At the RPA@r2SCAN level, Mg2PdH4 in I4/mmm shows an E_f of -0.22 eV atom⁻¹.